DFT results

Q: What does SCAN0 give for NaScBi2O6 (R3, rhombohedral) ((0001) in-plane biaxial strain of +3%, no out-of-plane cell relaxation)?
A: The calculated band gap is 2.34 eV.

Task: estimate the DFT (PBEsol) result for AgIrS2 (R-3m, rhombohedral).
Answer: energy of formation -0.32 eV per atom